Q: What does DFT-HSE06 give for a sheet of Bi6Te6Se2S (remark: doubtful: it includes the strain energy of another functional's geometry)?
A: The enthalpy of mixing from the two-dimensional end members Bi2Te2Se and Bi2Te2S of the same structure type is 2.376 meV atom⁻¹.